Calculated properties

formula	system	theory	remark	core-electron binding energy shift ΔCEBE of Ga 2p from the Ga mean in the defect-free film [eV]
underdense amorphous InGaZnO₄ of density 4.75 g/cm³	Ga atom (neighbours O at 1.80, 1.83 and 1.89 Å; H at 1.57 Å; nearest metal Zn at 2.72 Å; 1.57 Å from the defect) at an O vacancy holding two H (charge 0; as two H on metals; the missing O was bonded to 2 In and 1 Ga; nearest metals Ga at 1.9 Å, In at 2.3 Å, In at 2.3 Å, In at 3.5 Å and Zn at 4.0 Å)	LAK ΔSCF on r2SCAN geometries	not checked against measurements; a learned potential made the glass	-0.20